1. Ga/1H-WSe2 free-standing monolayer with two adjacent top-face Se monovacancies (one Ga atom), where it lands from below: r²SCAN+rVV10 (remark: this method missed its lab check) z coordinate relative to the sheet's mid-plane -3.57 Å
2. WSi2(112) surface reaction SiF4* → SiF3* + F* (tetragonal structure, Si-terminated slab, 14.5 at./nm² of preadsorbed Si), 1.24 nm² cell: harmonic transition-state theory on rev-vdW-DF2 (remark: this method missed its lab check on clean surfaces' barriers; the surface itself rearranges; an adsorbed state may be short-lived; the barrier may be far too high, as the path may not begin at the reactant's lowest pose; the search may have missed a lower arrangement of the layer; DFT didn't follow the whole path) log10 of the reverse rate constant in s⁻¹ at 300 °C, per site at unit coverages -2.8
3. monoclinic hafnium oxide in P2_1/c, Hf-site Cd, charge -1, spin 1/2, about C1 symmetry, nucleus: O with 2 Hf at 2.08 to 2.13 Å, 1 O at 2.39 Å and 1 Cd at 2.46 Å, with the most spin: DD-PBE0 on HSE06 geometries (remark: this charge is never the stable one) isotropic hyperfine parameter a for ¹⁷O -41.0 MHz, ¹⁷O dipolar hyperfine coupling T (A∥ = a_iso + 2T) -108 MHz, ¹⁷O C_Q -12.8 MHz, atomic spin population (Voronoi partitioning) 0.696 electrons
4. porous low-k organosilicate glass (SiCOH) with two methyl groups per three Si atoms (simulated as Si27C18O45H54), reaction Si-CH3 + H2S → Si-SH + CH4 of one molecule with one Si-CH3 bond, at one 1.84 Å bond picked as typical, with the attacked Si bonded to 3 O and 1 C, and the leaving C to 3 H and 1 Si at angles of 110°, 111° and 111° to the bond: transition-state theory on r²SCAN+rVV10 (remark: not checked against measurements; the glass is a bond-switching model; no tunnelling or back reaction) log10(A/s⁻¹) at 25 °C (ZPE term included in A) 12.1, log10 of the rate constant in s⁻¹ from the pre-reaction complex at 400 °C -7.6, log10 of the rate in s⁻¹, normalized per bond, at the equilibrium gas loading for 1 bar and 400 °C -11.7, log10(A/s⁻¹) at 400 °C (ZPE term included in A) 11.6, log10 of the rate constant in s⁻¹ from the pre-reaction complex at 900 °C 0.4, log10 of the rate in s⁻¹, normalized per bond, at the equilibrium gas loading for 1 bar and 900 °C -4.3
5. amorphous In-Ga-Zn oxide (In:Ga:Zn = 1:2:1), O atom (bonded to 3 In and 1 Ga; to 2 In and 1 Ga without the defect; 3.59 Å from the defect) at an O vacancy (charge 0; the missing O was bonded to 2 In, 1 Ga and 1 Zn; nearest metals Zn at 1.7 Å, In at 2.1 Å, In at 2.1 Å, Ga at 2.5 Å and In at 3.3 Å): DFT-r2SCAN (remark: not checked against measurements; a learned potential made the glass; with the core hole its sign may differ) initial-state O 1s binding energy relative to the average for oxygen in the defect-free film -0.25 eV, initial-state oxygen 1s core-electron binding energy minus that of the same atom without the defect 0.01 eV
6. aq. reaction producing SiHF(OH)2 + H2 from HF + SiH2(OH)2, undissociated molecules at 1 mol/L in pure water, no explicit solvent: ωB97M-V/SMD//B3LYP-D4 (remark: checked against only a few measurements; the continuum hydrates HF too weakly) Gibbs free energy of reaction at 25 °C -127.2 kJ mol⁻¹, electronic energy change of the reaction -122.0 kJ mol⁻¹
7. the reaction Ti(CH3)Cl3* → Ti(CH3)Cl2* + Cl* on N/Ti-terminated TiN(100): harmonic transition-state theory on RPBE//rev-vdW-DF2 log10 of the forward rate constant in s⁻¹ at 200 °C 3.0, log10 of the forward rate constant in s⁻¹ at 300 °C 4.9, log10 of the forward rate constant in s⁻¹ at 400 °C 6.2, log10 of the reverse rate constant in s⁻¹ at 300 °C, per site at unit coverages 8.6, log₁₀ of the surface reaction probability per collision from the gas phase at 300 °C -0.6
8. bulk AlP (F-43m) in which 1.56% of the phosphorus sites are occupied by tellurium (impurity density 3.8×10²⁰ cm⁻³), periodic array of neutral dopants, at the undoped r2SCAN lattice, no spin-orbit coupling: LAK on r²SCAN geometries (remark: the same calculation in HSE06 missed its lab check) theoretical band gap change of the undoped host at the same electron concentration in a jellium background -0.001 eV, optical effective mass m*_opt of the dopant-free host with as many extra electrons and a uniform neutralizing background 0.419 m0, unscreened ω_p of the jellium-compensated pristine host at equal electron concentration 1.12 eV
9. reaction Ir(Cp)* + O* → Ir(cyclo[CCHCHCHCH])* + OH* on Ir(100): optB88-vdW//rev-vdW-DF2 (remark: the same calculation in rev-vdW-DF2 missed its lab check) activation energy E_a (reference: reactants adsorbed separately) 1.54 eV
10. titanium (Ti) in P6_3/mmc, freestanding NW (wire axis ∥ [0001], D = 0.44 nm), 4 atoms per repeat: RPBE on rescaled r²SCAN geometries (remark: this method missed its lab check on elements' work functions) work function 3.42 eV
11. cubic Y2O3 in Ia-3, Ge on Y's site next to interstitial H, in its lowest form at each charge: DFT-HSE06 (remark: its two charges lie on unlike sites or axes; not checked against measurements) (+2/0) charge transition level above the VBM at -1.5% hydrostatic volume change 3.386 eV, (+2/0) charge transition level above the VBM at +1.5% hydrostatic volume change 3.191 eV, defect level (+2/0) above E_v with -2% biaxial strain in the (001) plane, in the energetically preferred orientation 3.368 eV, defect level (+2/0) above E_v with +2% biaxial strain in the (001) plane, in the energetically preferred orientation 3.114 eV, ε(+2/0) − E_VBM for the lowest-energy orientation under [110] uniaxial stress at -1% strain 3.300 eV, ε(+2/0) − E_VBM for the lowest-energy orientation under [110] uniaxial stress at +1% strain 3.261 eV
12. F_O in amorphous In-Ga-Zn-O (In:Ga:Zn = 3:1:1), mean over 3 sites with 3 In around the defect's anion: DFT-HSE06 (remark: a learned potential made the glass; not checked against measurements; a lower hop is often missed; one hop doesn't show how mobile it is) lowest single-hop migration barrier of F, charge +1 1.81 eV
13. amorphous indium-gallium oxide (3:1 In:Ga), In atom (neighbours O at 2.09, 2.16, 2.20, 2.27, 2.27 and 2.27 Å; nearest metal Ga at 3.25 Å; 5.6 Å from the defect) at an O vacancy holding one H (charge 0; as H on metal; the missing O was bonded to 2 In and 1 Ga; nearest metals In at 2.0 Å, Ga at 2.2 Å, Ga at 2.9 Å, In at 3.3 Å and In at 3.6 Å): DFT-r2SCAN (remark: a learned potential made the glass; it may ionize in a larger cell; this form is never the stable one in HSE06) s-projected atomic spin population (PAW sphere) 0.006 electrons, p component of the local spin magnetization in the PAW sphere 0.001 electrons, n_d↑ − n_d↓ in the atom's PAW sphere 0.001 electrons
14. V_O–F complex near the interface of Al2O3 with In-terminated InAs(001), 0.4 Å into the amorphous Al2O3 from interface 1, the upper cation-terminated (001) face of InAs against Al2O3: DFT-r2SCAN (remark: one site in one model; includes a wider rearrangement of the stack; a lower structure may be missing; not checked against measurements) energy released on binding a free F atom when E_F lies at the top of the InAs valence band 5.83 eV, E_b vs. free F atom (E_F = E_v + E_g/2 in InAs, > 0 if bound) 5.83 eV, binding energy with respect to free atomic fluorine for a Fermi level at the InAs conduction-band edge (positive means favourable) 5.83 eV
15. 4H-silicon carbide in P6_3mc, Si-site Mg paired with Si-site Mg, on the quasi-cubic site of Si and the quasi-cubic site of Si, net spin 2 μB at charge -2 and 1 μB at charge -3: HISS (remark: the spin is unsure; the pair isn't bound at some charges) generalised configuration coordinate offset ΔQ between the -2 and -3 charge states 0.84 amu^½ Å, maximum ionic displacement between the -2 and -3 charge states 0.07 Å
16. alpha-quartz germanium dioxide in P3_121, Ge-site P paired with Ge-site Al, charge 0, C1 symmetry, local vibrational mode: the 2nd highest of 12, mainly a stretch of O-P: RPBE at r²SCAN's lattice (remark: its lab check passed, but had no case like this) harmonic vibrational frequency 1008 cm-1
17. Cu diffusion along the fcc Rh Σ3[1-10](112) STGB: DFT-r2SCAN (remark: this method missed its lab check) solute segregation energy from the preferred site in bulk rhodium (negative for binding) -0.14 eV
18. 2H-WSe2 in P63/mmc, interstitial Mo: r²SCAN+rVV10 (remark: this charge state isn't settled) nearest-neighbor Mo-Se distance (charge state +3) 2.56 Å, nearest-neighbor Mo-Se distance (charge state +2) 2.58 Å, nearest-neighbor Mo-Se distance (charge state +1) 2.56 Å, nearest-neighbor Mo-Se distance (charge state 0) 2.39 Å, nearest-neighbor Mo-Se distance (charge state -1) 2.37 Å
19. bare CaO(100), reaction CaCl2(NH3)* + NH3(g) → CaCl2(NH3)2* at a top Ca atom (originally bonded to 5 O), 1.37 nm² cell: ωB97M-V//r²SCAN+rVV10 (remark: not checked against measurements; a state may be metastable) ligand uptake energy (negative = exothermic) -0.40 eV
20. amorphous In-Ga oxide (In:Ga = 2:1), Ga atom (bonded to 4 O; 3.77 Å from the defect) at interstitial H (charge +1; as a hydroxyl; nearest metals In at 2.6 Å, In at 2.8 Å, In at 2.8 Å, Ga at 3.3 Å and In at 3.6 Å): DFT-r2SCAN (remark: such values missed their lab check; a learned potential made the glass) ⁷¹Ga quadrupolar coupling constant C_Q -18.4 MHz, quadrupole asymmetry parameter η 0.36
21. gas-phase formation of TiH2I2 and SiH3I from TiHI3 and SiH4 via ligand exchange: transition-state theory with Eckart tunneling on ωB97M-V//ωB97X-D3(BJ) (remark: not checked against measurements) log10 of the fraction of collisions leading to reaction at 100 °C (high-pressure limit) -15.6, log10 of the fraction of collisions leading to reaction at 200 °C (high-pressure limit) -13.3, log10 of the fraction of collisions leading to reaction at 300 °C (high-pressure limit) -11.8, log10 of the fraction of collisions leading to reaction at 400 °C (high-pressure limit) -10.7
22. Re_6 on single-layer WS2, unreacted with the surface: HSE06+D3(BJ)//r²SCAN+rVV10 (remark: the same calculation in r2SCAN+rVV10 missed its lab check; the program warned about an electronic state) energy of the heaped or upright form relative to the flat-lying form -2.35 eV
23. clean (110) surface of InP, surface P atom (bonded to 3 In, and to Al of the adsorbate; 0.1 Å below the adsorbate-free surface's top heavy atom; one of 2 alike) beside the adsorbed product of the step AlMe3 → AlMe2* + Me*, coverage 0.68 per nm²: HSE06 ΔSCF on r²SCAN+rVV10 geometries (remark: its lab check passed, but had no case like this; the product may have lower forms) BE(P 2p3/2) relative to E_vac of the surface prior to adsorption (single-line experimental calibration) 133.31 eV, P 2p3/2 binding energy shift relative to the substrate peak -0.03 eV
24. amorphous SiO2 with an orthorhombic Hf0.5Zr0.5O2(100) overlayer, Hf atom (bonded to 6 O at 2.02 to 2.16 Å; 2.4 Å from the defect's centre; 3.9 Å into the orthorhombic Hf0.5Zr0.5O2 from the interface) at an O vacancy (charge +2; 4.5 Å into the orthorhombic Hf0.5Zr0.5O2 from the interface) in a stack: r²SCAN ΔSCF on HSE06 geometries (remark: atoms' shifts narrowly missed their lab check; one small model of the interface; the alloy is an ordered stand-in; includes a wider rearrangement of the stack; the frozen core made Hf's shifts 21% too large in test molecules) Hf 4f CLS vs. the same atom with the defect absent 0.36 eV